First-principles data

formula	symmetry	case	method	vacancy-induced Δμ_tot [μB]
Ni4Nb2O9	Pbcn	neutral O vacancy	r²SCAN+U	0.00